Calculated properties

Compound  Space group  Case  Functional  Density of states within about 0.4 eV of the Fermi energy [states/eV per atom]
Ba2AgZn4Ge3  P-4m2  -  DFT (r2SCAN)  0.321
PtAu2Cu4  I4/mmm  neutral point defect Cu(i), cell size N_atoms = 28  DFT (LDA)  0.315
AgSO4  P-1  neutral O vacancy (site 4 of 4), 36-atom cell  r2SCAN+D3(BJ)  0.280
Bi3Te4  Cmmm  -  DFT (PBEsol)  0.387